crystal, space group, system, theory, result, observed
Mo1 S2 Se2 Ta1, "P-6m2, #187", cell parameters taken from MoReS2Se2, r2SCAN meta-GGA, density of states at the Fermi level 0.433 states/eV per atom, -
AlCl3, C2/m, +2.4% biaxial strain in the (001) plane, DFT-LDA, calculated band gap 4.77 eV, -
Fe1 K1 Se2, "C2/c, #15", -, GGA-PBE, largest spin moment on one atom 2.691 μB, "ordered moment 3 μB (for Fe, moment perpendicular to chain)"
rock-salt CsBr, "Fm-3m, #225", -, GGA-PBEsol, mean electronic relative permittivity 2.650, CsBr (Pm-3m): electronic permittivity 2.78 (square of refractive index)
C1 N1 V2, "P4/mmm, #123", -, RPBE, density of states within about 0.2 eV of the Fermi level 0.670 states/eV per atom; mean Fermi velocity 4.459 10⁵ m/s, -
CuAlTi2O6, R3, -2.25% biaxial strain in the (0001) plane, PET-MAD-S 1.6 (machine-learned potential), "energy relative to the unstrained cell 14.57 meV/atom; mean in-plane stress, positive in tension -10.68 GPa", -
Au1 Co1 In2, "Cmmm, #65", +3% equibiaxial strain in (100), GGA-PBE, "largest spin moment on one atom 1.438 μB; energy relative to the unstrained cell 13.03 meV/atom; mean in-plane stress, positive in tension 3.570 GPa", -
smithsonite (ZnCO3), "R-3c, #167", -, GGA-PBE, mean electron effective mass 0.64 m_e, -